Calculated properties

When a Si atom (bonded to 4 Si at 2.35 to 2.51 Å; 4.2 Å from the defect's centre; 6.7 Å into the Si from the interface) at interstitial H (charge -1; 9.1 Å into the Si from the interface) in a stack of Si(001) with an overlayer of SiO2 (model 2) is calculated with r2SCAN ΔSCF on HSE06 geometries (remark: atoms' shifts narrowly missed their lab check; one small model of the interface; the frozen core made Si's shifts 12% too large in test molecules), the core-level Si 2p binding-energy shift (relative to the same atom without the defect) is -0.71 eV.

We ran HSE06 ΔSCF on r2SCAN geometries on a rhodium interstitial in Si (charge -1, atom: Si with 4 Si at 2.31 to 2.41 Å and 1 Rh at 2.37 Å, 2.4 Å from the defect) (remark: such values missed their lab check; one k-point can split like atoms by about 0.3 eV; the frozen core may make Si's shifts 10 to 20% too large) and found that its core-level Si 2p binding-energy shift (relative to the perfect crystal) is -0.48 eV.